First-principles data

* VCoKS3 (space group P21/m): r²SCAN cobalt site moment 2.04 Bohr magnetons, vanadium site moment -1.34 Bohr magnetons